First-principles data

crystal, symmetry, functional, result
RbLuSe2, "R-3m, rhombohedral", r2SCAN+rVV10, mean Rb Bader volume 27.6 Å³; mean Lu Bader volume 14.7 Å³; mean Se Bader volume 36.6 Å³
Dy3NiAlS7, "P63, hexagonal", r2SCAN shifted to the HSE06 gap, refractive index in the long-wavelength limit 2.46; high-frequency dielectric constant 6.06; real refractive index (589 nm) 2.59; Δn(λ → ∞) 0.031; birefringence value (Δn) at λ = 589 nm 0.058; Abbe's number 14